Calculated properties

At the r2SCAN + T-matrix and Boltzmann transport level, a nickel atom occupying a gallium lattice site in beta-Ga$_2$O$_3$ (octahedral Ga position, defect charge +1, N$_{defect}$ = 1 x 10^20 cm^-3, carrier scattering of phonons omitted) (remark: this method missed its lab check on dopants that give free carriers; the defect's scattering is probably a little low; the change in the bonds probably reaches beyond the atoms calculated; the longest shear waves are probably too slow) shows a mode-averaged phonon-defect scattering rate at 1 THz with only the interatomic force constants (IFCs) perturbed of 0.13 ns⁻¹.